HISS predicts that Cu3AlGa2O6 [C2/m, No. 12] has a calculated band gap of 3.84 eV.
HSE predicts that Ba4CaBi2O2 [P4/mmm, No. 123] has a density of 5.893 g/cm³, a mean distance to the nearest neighbour of 2.768 Å, a lattice constant a of 5.345 Å, a lattice constant c of 10.25 Å, a mean distance from Ba to its 2 nearest neighbours of 2.725 Å and a mean distance from Ca to its 2 nearest neighbours of 2.221 Å.